{"formula": "trigonal ordered Cd₀.₅Zn₀.₅Te", "sg": "P3m1", "case": "(112̄0) surface plane, slab thickness = 6.8 Å", "xc": "WC", "ionization potential (IP) [eV]": 5.54}
{"formula": "chalcopyrite zinc germanium phosphide", "sg": "I4̄2d", "case": "(110) surface plane, slab thickness = 7.8 Å", "xc": "DFT (PBE)", "ionization potential (IP) [eV]": 5.33}
{"formula": "orthorhombic ordered Si₀.₅Ge₀.₅", "sg": "Pmna", "case": "(100) surface plane, hydrogen-terminated film, 4.0 Å thick", "xc": "DFT (PBE)", "ionization potential (IP) [eV]": 5.04}
{"formula": "monoclinic Bi4 Sb2 Te9", "sg": "C2/m", "case": "atomically thin sheet, 1L", "xc": "PBE+D3(BJ)", "ionization potential (IP) [eV]": 5.13}
{"formula": "HfZrO4", "sg": "P21/c", "case": "(001) surface, 5.4 Å film", "xc": "DFT (PBE)", "ionization potential (IP) [eV]": 6.68}
{"formula": "orthorhombic Al2 Cl1 P1", "sg": "Pmn2₁", "case": "atomically thin sheet, 1L", "xc": "r2SCAN+D3(BJ)", "ionization potential (IP) [eV]": 6.29}
{"formula": "ilmenite-type LiNbO3", "sg": "R-3", "case": "(10-11) surface, 13.0 Å film", "xc": "DFT (PBE)", "ionization potential (IP) [eV]": 7.40}
{"formula": "baddeleyite (zirconia)", "case": "(010) surface plane, slab thickness = 10.4 Å", "xc": "vdW-DF-cx", "ionization potential (IP) [eV]": 3.50}
{"formula": "tetragonal ordered Cs₀.₅K₀.₅HF₂", "sg": "I422", "case": "(100) surface plane, slab thickness = 14.8 Å", "xc": "PBE+D3(BJ)", "remark": "doubtful: the cells may differ in a second way, such as a distortion that only some of them made, so their differences needn't come from the stated change", "ionization potential (IP) [eV]": 7.53}
{"formula": "hexagonal aluminum monoxycarbide (Al₂CO)", "sg": "P6̄m2", "case": "(112̄0) surface plane, slab thickness = 6.9 Å", "xc": "DFT (PBEsol)", "ionization potential (IP) [eV]": 5.27}
{"formula": "orthorhombic Ga2 In1 N3", "sg": "Imm2", "case": "(010) surface plane, slab thickness = 15.0 Å", "xc": "rev-vdW-DF2", "ionization potential (IP) [eV]": 6.06}
{"formula": "alpha-SnS", "sg": "Pnma", "case": "(110) surface, 5.7 Å film", "xc": "DFT (LDA)", "ionization potential (IP) [eV]": 5.56, "expt.": "SnS (Pnma): ionisation energy 4.71 eV (single crystal, 300 K, XPS)"}
{"formula": "beta-TaNO", "sg": "P21/c", "case": "(001) surface, 5.1 Å film", "xc": "DFT (LDA)", "ionization potential (IP) [eV]": 7.16}
{"formula": "silicon nitride (Si₃N₄)", "case": "slab cut parallel to the (0001) plane, ca. 7 Å thick, outermost nitrogen exchanged for phosphorus", "xc": "DFT (PBE)", "ionization potential (IP) [eV]": 5.80}
{"formula": "HfTiO4", "sg": "Pmn21", "case": "(100) surface, 7.8 Å film", "xc": "DFT (PBE)", "ionization potential (IP) [eV]": 7.27}
{"formula": "cubic cesium tellurium chloride (Cs₂TeCl₆)", "sg": "Fm3̄m", "case": "(111) surface plane, slab thickness = 11.6 Å", "xc": "HSE06@PBE", "ionization potential (IP) [eV]": 6.44}
{"formula": "trigonal Ge3 Si1 Sn2", "sg": "P3m1", "case": "(112̄0) surface plane, hydrogen-terminated film, 8.4 Å thick", "xc": "PBE+D3", "ionization potential (IP) [eV]": 4.24}
{"formula": "lithium iodide (LiI)", "case": "slab cut parallel to the (001) plane, ca. 15 Å thick, outermost lithium exchanged for sodium", "xc": "DFT (PBEsol)", "ionization potential (IP) [eV]": 5.60}
{"formula": "hexagonal gallium phosphide", "case": "(112̄0) surface plane, slab thickness = 9.6 Å", "xc": "rSCAN", "ionization potential (IP) [eV]": 5.79, "expt.": "GaP (F-43m): ionisation energy 6 eV (approximate)"}
{"formula": "Pb4SnSe5", "sg": "I4/mmm", "case": "(100) surface, 8.6 Å film", "xc": "DFT (PBE)", "ionization potential (IP) [eV]": 4.50}
{"formula": "antimony selenide (Sb₂Se₃)", "case": "atomically thin sheet", "xc": "DFT (PBEsol)", "ionization potential (IP) [eV]": 5.16}
{"formula": "orthorhombic tantalum pentoxide (Ta₂O₅)", "sg": "Pmmn", "case": "(100) surface plane, slab thickness = 9.7 Å", "xc": "DFT (PBE)", "ionization potential (IP) [eV]": 6.13}
{"formula": "rhombohedral ordered Cd₀.₆Hg₀.₄S₀.₈Se₀.₂", "sg": "R3m", "case": "(112̄0) surface plane, slab thickness = 4.2 Å", "xc": "PBEsol+D3", "ionization potential (IP) [eV]": 5.70}
{"formula": "rhombohedral lithium aluminum disulfide (LiAlS₂)", "sg": "R3m", "case": "(112̄0) surface plane, slab thickness = 5.7 Å", "xc": "PBE+D3(BJ)", "ionization potential (IP) [eV]": 6.20}